Computed values

Within DFT-r2SCAN, Ti4PdPt (P4/mmm) is found to have a number of electrons outside the atoms per formula unit of 0.37.

Within DFT-r2SCAN, Sr5Sn2Sb (I4/mcm) is found to have a number of electrons outside the atoms per formula unit of 0.35.

SrMg6Ag6 (Immm) was studied in DFT-r2SCAN, where its number of electrons outside the atoms per formula unit equals 0.09.

Hf2ZrRu (P4/mmm) was studied in DFT-r2SCAN, where its number of electrons outside the atoms per formula unit equals 0.07.

Sr5Zn2Bi (I4/mcm) was studied in DFT-r2SCAN, where its number of electrons outside the atoms per formula unit equals 0.13.

Within DFT-r2SCAN, HfTiCu3 (P4/nmm) is found to have a number of electrons outside the atoms per formula unit of 0.09.

Within DFT-r2SCAN, ScZr2Cu (P4mm) is found to have a number of electrons outside the atoms per formula unit of 0.11.

BaMg9Au3 (C2/m) was studied in DFT-r2SCAN, where its number of electrons outside the atoms per formula unit equals 0.35.

Within DFT-r2SCAN, Na5Sr3 (P4/mmm) is found to have a number of electrons outside the atoms per formula unit of 0.23.

Within DFT-r2SCAN, Sc3Ag2 (I4/mmm) is found to have a number of electrons outside the atoms per formula unit of 0.27.

Within DFT-r2SCAN, Y6Ag16Al7 (Fm-3m) is found to have a number of electrons outside the atoms per formula unit of 0.02.

Within DFT-r2SCAN, Ti5Fe3 (P4/mmm) is found to have a number of electrons outside the atoms per formula unit of 0.19.

Within DFT-r2SCAN, Y5Ni2As (I4/mcm) is found to have a number of electrons outside the atoms per formula unit of 0.14.

Within DFT-r2SCAN, Ti6ZnAl2 (C2/m) is found to have a number of electrons outside the atoms per formula unit of 0.31.

ScMgZr2 (P4/mmm) was studied in DFT-r2SCAN, where its number of electrons outside the atoms per formula unit equals 0.04.

Y5Pd2Bi (I4/mcm) was studied in DFT-r2SCAN, where its number of electrons outside the atoms per formula unit equals 0.21.

Ti2Ru (I4/mmm) was studied in DFT-r2SCAN, where its number of electrons outside the atoms per formula unit equals 0.07.

TiCd (P4/nmm) was studied in DFT-r2SCAN, where its number of electrons outside the atoms per formula unit equals 0.07.

Within DFT-r2SCAN, Ti8In (I4/mmm) is found to have a number of electrons outside the atoms per formula unit of 0.25.

Ca5Sb3 (P63/mcm) was studied in r2SCAN+rVV10, where its number of electrons outside the atoms per formula unit equals 0.24.

Within DFT-r2SCAN, BaMg6 (Pnma) is found to have a number of electrons outside the atoms per formula unit of 0.30.

Within DFT-r2SCAN, SrLa2MgCo (P4/mmm) is found to have a number of electrons outside the atoms per formula unit of 0.09.

Within DFT-r2SCAN, Y5Cu2Al (I4/mcm) is found to have a number of electrons outside the atoms per formula unit of 0.12.

Within DFT-r2SCAN, Y10Ga3Sb3 (P-62m) is found to have a number of electrons outside the atoms per formula unit of 0.32.

Y5Al2Sn (I4/mcm) was studied in DFT-r2SCAN, where its number of electrons outside the atoms per formula unit equals 0.12.

Sc3NiZn (Cmcm) was studied in DFT-r2SCAN, where its number of electrons outside the atoms per formula unit equals 0.19.

Within DFT-r2SCAN, Ti3Zn2 (I4/mmm) is found to have a number of electrons outside the atoms per formula unit of 0.28.

ZrTi5 (Cmmm) was studied in DFT-r2SCAN, where its number of electrons outside the atoms per formula unit equals 0.33.

Zr6RhPt (I4/mmm) was studied in DFT-r2SCAN, where its number of electrons outside the atoms per formula unit equals 0.23.

Within DFT-r2SCAN, Ti5Al (Cmmm) is found to have a number of electrons outside the atoms per formula unit of 0.31.

Within DFT-r2SCAN, Ti8Sb (I4/mmm) is found to have a number of electrons outside the atoms per formula unit of 0.20.

Within DFT-r2SCAN, Zr4SiC2 (Cmcm) is found to have a number of electrons outside the atoms per formula unit of 0.02.